Within optB86b-vdW, CoLi7 intermetallic (#139) is found to have a net magnetic moment of 0.16 μB per atom.
Within DFT (PBEsol), CrAg5 intermetallic (#65) (remark: doubtful: it relaxed to a cell whose proportions differ from the given one's by over 8%) is found to have a net magnetic moment of 0.00 μB per atom.
NbIrTiAl intermetallic (#216) was studied in optB88-vdW (remark: not the ground state), where its net magnetic moment equals 0.56 μB per atom.
Within r²SCAN+rVV10, MnMgC2O6 (#148) (-1% isotropic strain within the (10-10) plane) is found to have a net magnetic moment of 0.50 μB per atom.